crystal & symmetry & system & method & remark & result \\
\hline
La2AgAl7 & P4mm & Ga substituting for Al (site 4 of 5), 1 in 28 & PET-MAD-S 1.6 (machine-learned potential) & - & substitution energy -0.15 eV \\
Ti3Se5 & P-1 & neutral Ti vacancy (site 4 of 4), 32-atom cell & r2SCAN & - & density of states within about 0.4 eV of the Fermi level 0.489 states/eV per atom \\
Pt7Cu5 & P4mm, tetragonal & Ag_Cu (site 3 of 5), 5% Ag & r²SCAN+SOC & doubtful & density of states within about 0.4 eV of the Fermi level 0.932 states/eV per atom \\
CoAlCl6 & - & Zn substituting for Co in a sheet, 1 in 4 & r²SCAN+rVV10 & doubtful: the cells may be in different spin or electronic states, so their differences needn't come from the stated change & substitution energy 1.79 eV \\
Sr2Rh4ZnSn3 & P-4m2 & Al substituting for Sn (5-fold site), 8.33% Al & HSE06 & - & density of states within about 0.4 eV of the Fermi level 0.353 states/eV per atom \\
Pt2Pd7 & P-62m, hexagonal & - & r²SCAN+SOC & - & density of states within about 0.2 eV of the Fermi level 1.765 states/eV per atom \\
Cd5ZnS5Te & P3m1, trigonal & V_S^{×} (site 2 of 5), 36-atom cell, from the pure elements & r2SCAN & - & formation energy 3.16 eV \\
Sr6HfO8 & Fm-3m, cubic & - & PBEsol & - & formation energy -3.04 eV/atom \\